According to r2SCAN, AlN (aluminium nitride) in #216 (in shear on (111) along [1-10], other stresses relaxed) has an elastic strain energy per atom at a shear strain of 21% of 111.7 meV atom⁻¹, an elastic strain energy per atom at a shear strain of 24.5% of 144.9 meV atom⁻¹, an elastic strain energy per atom at a shear strain of 28% of 179.9 meV atom⁻¹, an elastic strain energy per atom at a shear strain of 30.2% of 202.5 meV atom⁻¹, an elastic strain energy per atom at a shear strain of 31.5% of 215.6 meV atom⁻¹ and an elastic strain energy per atom at a shear strain of 33.2% of 232.9 meV atom⁻¹.

At the r2SCAN level, SiC (carborundum) in #216 (in compression along [110], other stresses relaxed) shows a strain energy at 0.8% compressive strain of 1.0 meV atom⁻¹, a strain energy at 2% compressive strain of 6.6 meV atom⁻¹, a strain energy at 4% compressive strain of 27.5 meV atom⁻¹, a strain energy at 6% compressive strain of 64.4 meV atom⁻¹, a strain energy at 8% compressive strain of 119.1 meV atom⁻¹ and a strain energy at 10% compressive strain of 193.8 meV atom⁻¹.